compound; symmetry; method; result
C7H14Ag2N4S2; P-1; r2SCAN+rVV10; "electron mass (at 16° from b) 3.1 m_e; electron mass (at 16° from the normal to the bc plane) 4.3 m_e"
YAg4Al8; I4/mmm, #139; DFT-r2SCAN; "wavelength (dip in reflectance) 660 nm; reflectance (dip in reflectance) 64 %"
C18H14O; P-1, #2; r2SCAN+rVV10; formation energy -0.05 eV/atom
BaRe2O8·H2O; P-1, #2; DFT-r2SCAN; "mean Bader basin volume (Ba) 24.1 Å³; mean Bader basin volume (Re) 11.5 Å³; mean Bader basin volume (O) 17.5 Å³; mean Bader basin volume (H) 2.1 Å³"
Ba2CeThN4; P2/m, #10; DFT-HSE06; "computed least direct gap 0.94 eV; computed band gap with spin-orbit coupling 0.62 eV; computed least direct gap with spin-orbit coupling 0.62 eV"
MgAg7Ga2Sn2; Cmmm, #65; DFT-r2SCAN; states at the Fermi level 0.33 per eV per atom
Ba6Ag3Zn; P21/m; DFT-r2SCAN; "nearest neighbours (Ag–Ag) 2.84 Å; nearest neighbours (Ag–Zn) 3.06 Å; nearest neighbours (Ba–Ag) 3.37 Å"
Ba3In2Sn2; C2/m, #12; DFT-r2SCAN; "nearest neighbours (In–Sn) 2.88 Å; nearest neighbours (Ba–In) 3.58 Å; nearest neighbours (Ba–Sn) 3.58 Å"
V2Pt; Fmmm, #69; DFT-r2SCAN; mean interband ε2 from 800 to 2500 nm 38
Ti2Fe3Si; P63/mmc; DFT-r2SCAN; "absorption of a small sphere in water (400 to 700 nm) 12 μm²/μm³; absorption of a small sphere in water (700 to 1350 nm) 3.7 μm²/μm³"
Y2Rh2Al; C2/c; DFT-r2SCAN; "reflectance (450 nm) 49 %; reflectance (550 nm) 49 %; reflectance (633 nm) 52 %; reflectance (650 nm) 53 %"
BaRhPdSn2; P4/nmm; DFT-r2SCAN; "unscreened plasma energy of free electrons 3.97 eV; least unscreened plasma energy over polarisations 2.95 eV; lowest plasmon 11.77 eV; plasmonic quality −ε1/ε2 at 633 nm 0.60; sunlight absorbed by an opaque piece 40 %; daylight through a 10 nm film 36 %"
W3CrB3; Cmcm, #63; DFT-r2SCAN; "field gradient Vzz (Cr) 3.41 ×10²¹ V/m²; field gradient's asymmetry (Cr) 0.53; quadrupole coupling size (Cr) 12.4 MHz; highest NQR line (Cr) 6.47 MHz"
Ti2Ta3Rh; C2/m; DFT-r2SCAN; "colour CIELAB (L*) 82; colour CIELAB (a*) 0.00; colour CIELAB (b*) 6; colour CIELAB (C*) 6"
CaAg4Al; Cmmm; DFT-r2SCAN; "nearest neighbours (Ag–Al) 2.70 Å; nearest neighbours (Ca–Ag) 3.18 Å"
NaUCl6; C2/m; r2SCAN+rVV10; "mean Bader charge (Na) 0.89 e; mean Bader charge (U) 2.51 e; mean Bader charge (Cl) -0.57 e"
YMg3Cu8; R3m, #160; DFT-r2SCAN; "colour CIELAB (L*) 86; colour CIELAB (a*) 0.00; colour CIELAB (b*) 13; colour CIELAB (C*) 13"
Cr4SnSe8; F-43m; DFT-r2SCAN; "site moments (Cr) 2.92 μB; site moments (Sn) 0.04 μB"
Cu11As3; Amm2, #38; DFT-r2SCAN; "unscreened plasma energy of free electrons 3.81 eV; least unscreened plasma energy over polarisations 2.56 eV; lowest plasmon 16.58 eV; plasmonic quality −ε1/ε2 at 633 nm 0.18; sunlight absorbed by an opaque piece 37 %; daylight through a 10 nm film 20 %"
ZnReF6; R-3, #148; DFT-HSE06; computed least direct gap 4.07 eV
BiZrIrO6; P-31c, #163; DFT-r2SCAN; net magnetic moment 0.22 μB/atom
C24H22I6S6; P-1, #2; DFT-HSE06; "computed least direct gap 1.47 eV; computed band gap with spin-orbit coupling 1.32 eV; computed least direct gap with spin-orbit coupling 1.35 eV"
Ag(O2)F2; C2/m, #12; r2SCAN+rVV10; largest spin moment within a sphere 0.56 μB
Ba6Tc2ON6; R-3, #148; DFT-r2SCAN; "resistivity times mean free path along worst axis 146 ×10⁻¹⁶ Ω m²; spin polarisation of current 100 %"